DFT results

* PdNi3Si2 [P4mm]: DFT-r2SCAN ρph(300 K) in the ab plane 12.22 μΩ cm, phonon resistivity ρph parallel to c at T = 300 K 14.33 μΩ cm, electron-phonon mass enhancement parameter λ 0.143, electron mean free path λ (300 K) 21.80 nm